Simulation summary

Task: estimate the DFT-LDA result for Cu5Pd3Sn3 (space group Cm) (remark: doubtful: it includes the strain energy of another functional's geometry).
Answer: mixing energy relative to Pd8Sn3 and Cu8Sn3 in the C2/m structure -61.20 meV/atom

Q: What does DFT (PBEsol) give for monoclinic Sn3Pd5Cu3 (space group Cm, monoclinic) (remark: doubtful: the cell and its end members may not have kept one structure)?
A: The mixing energy relative to Pd8Sn3 and Cu8Sn3 in the C2/m structure is -47.40 meV/atom.